Calculated properties

HSE06 ΔSCF on r²SCAN+rVV10 geometries run on α-cristobalite SiO2(101) with 4.9 single silanols per nm², C atom (in C6H14NSi; bonded to 3 H and Si; one of 2 alike) of the adsorbed product of the step O-H* + SiMe3(NC4H8) → O-SiMe2(NC4H8)* + CH4, coverage 0.61 per nm² (remark: its lab check passed, but had no case like this; the product may have lower forms) finished: C 1s core ionization energy (relative to the vacuum level of the surface with no adsorbate, calibrated using one experimental peak) = 289.95 eV